Calculated properties

MgHfRhGa (space group F-43m) by r2SCAN+SOC => density of states within about 0.4 eV of the Fermi level 0.423 states/eV per atom
tetragonal Ta4AlSi (space group P4/mcc), B_i^{0} defect, supercell of 24 atoms by r2SCAN-L => density of states within about 0.4 eV of the Fermi level 0.548 states/eV per atom
tetragonal Nb4VRu (space group P4/mmm), Pd_Ru defect, on 1 of 4 sublattice sites by HSE06 hybrid DFT => density of states within about 0.4 eV of the Fermi level 0.739 states/eV per atom
tetragonal Zr8Bi (space group I4/mmm) by r2SCAN meta-GGA => density of states within about 0.4 eV of the Fermi level 1.097 states/eV per atom
AgPdZnSi2 (space group C2) by DFT-LDA => density of states within about 0.4 eV of the Fermi level 0.275 states/eV per atom
Ba3CaRu2O9 (space group P-3m1), Cu substituting for Ru, 25% Cu by DFT (PBEsol) (remark: doubtful: two programs disagree under PBEsol) => density of states within about 0.4 eV of the Fermi level 0.396 states/eV per atom, net spin moment of the cell 3.438 μB, largest spin moment on one atom 1.059 μB
orthorhombic NbV5IrAu (space group Pmm2) by r2SCAN meta-GGA => density of states within about 0.4 eV of the Fermi level 1.025 states/eV per atom, shear modulus (Hill average) 101.0 GPa, Young's modulus (Hill average) 263.5 GPa, energy of mixing from V6IrAu and Nb6IrAu in the Pm-3 structure 34.69 meV/atom, Poisson's ratio (Hill average) 0.304, longitudinal speed of sound in a polycrystal 5.822 km/s
tetragonal Sn3HgMg4S6Te2 (space group I4mm) by r2SCAN meta-GGA => density of states within about 0.4 eV of the Fermi level 0.110 states/eV per atom
B2 PdCu (space group Pm-3m), Mo_Cu defect, on 1 of 16 sublattice sites by DFT (PBEsol) (remark: doubtful) => density of states within about 0.4 eV of the Fermi level 0.559 states/eV per atom
TiPtNiZn (space group I-4m2), neutral Ti-on-Zn antisite, 32-atom cell by r2SCAN+SOC (remark: doubtful: the average over energy may be far from the value at the Fermi level itself, and can even change the other way) => density of states within about 0.4 eV of the Fermi level 0.585 states/eV per atom
TiRuNiAl (space group F-43m), Mn substituting for Ni, 1 in 8 by r2SCAN+rVV10 => density of states within about 0.4 eV of the Fermi level 0.540 states/eV per atom
monoclinic MoNbAs3 (space group C2/m) by HSE06 hybrid DFT => density of states within about 0.4 eV of the Fermi level 0.344 states/eV per atom
YGa3 (space group Pm-3m), Ca substituting for Y, 1 in 8 by DFT (PBEsol) (remark: doubtful) => density of states within about 0.4 eV of the Fermi level 0.375 states/eV per atom
tetragonal Au5Cu3 (space group P4/mmm), Ag_Cu defect (site 1 of 2), dopant: Ag, 8.33% by r2SCAN+SOC => density of states within about 0.4 eV of the Fermi level 0.283 states/eV per atom
Ag2CuSn (space group P4/mmm), neutral Cu-on-Sn antisite, 32-atom cell by HSE06 hybrid DFT => density of states within about 0.4 eV of the Fermi level 0.231 states/eV per atom
triclinic Ge5Si5C2 (space group P1), v_Ge^{0} defect (site 1 of 5), supercell of 48 atoms by r2SCAN+SOC => density of states within about 0.4 eV of the Fermi level 0.133 states/eV per atom
Nb4MoS10 (space group R3m), neutral Nb vacancy (site 3 of 4), 45-atom cell by r2SCAN-L => density of states within about 0.4 eV of the Fermi level 0.491 states/eV per atom
tetragonal PtNi2Ga (space group I-4m2), v_Ni^{0} defect (site 1 of 2), supercell of 32 atoms by r2SCAN+rVV10 => density of states within about 0.4 eV of the Fermi level 1.106 states/eV per atom
W2MoCrC4 (space group P-62m) by r2SCAN meta-GGA => density of states within about 0.4 eV of the Fermi level 0.328 states/eV per atom
orthorhombic V2AuS4 (space group Imm2), Va_Au^{0} defect, supercell of 35 atoms by DFT-LDA => density of states within about 0.4 eV of the Fermi level 0.612 states/eV per atom
orthorhombic Au4Cu3In (space group Fmmm) by r2SCAN meta-GGA => density of states within about 0.4 eV of the Fermi level 0.297 states/eV per atom
triclinic La2Y3ScTe6 (space group P-1) by MS-PBEl => density of states within about 0.4 eV of the Fermi level 0.666 states/eV per atom
triclinic Sr2CaPt6PdB2 (space group P-1), v_Pt^{0} defect, supercell of 36 atoms by r2SCAN meta-GGA => density of states within about 0.4 eV of the Fermi level 0.242 states/eV per atom
trigonal Hf2TaSe4Te2 (space group P3m1), P_Te defect (next to 3 Hf), on 1 of 8 sublattice sites by MS1 => density of states within about 0.4 eV of the Fermi level 0.319 states/eV per atom